1. V3W3N4 (P4mm), (110) surface, 6.1 Å film: r²SCAN+SOC work function 3.83 eV
2. Ta4Mo3 (C2/m), (100) surface, 10.1 Å film: r²SCAN+rVV10 work function 4.23 eV
3. W<sub>2</sub>Si<sub>3</sub>Ge (#38), (010) facet, film 6.9 angstroms in thickness: PBEsol work function 4.42 eV
4. Co<sub>2</sub>Sc<sub>2</sub>Si (#71), (100) facet, film 3.8 angstroms in thickness: TM work function 3.68 eV